Calculated properties

At the optB88-vdW//rev-vdW-DF2 level, the dissociation of adsorbed RhCl(PF₃)₂ into adsorbed Rh(PF₃)₂ and Cl on O-precovered Rh(111) (10.2 O atoms per nm²) (surface cell area 1.57 nm²) (remark: the same calculation in rev-vdW-DF2 missed its lab check on clean surfaces' barriers; the barrier may be too high, as the path starts above the reactants' lowest state) shows an activation barrier relative to the adsorbed reactant of 0.83 eV, a transition-state energy referenced to the vapor-phase reactant of -1.59 eV and a transition-state destabilisation relative to the clean surface, both energies referenced to the gas (positive = less stable) of 1.75 eV.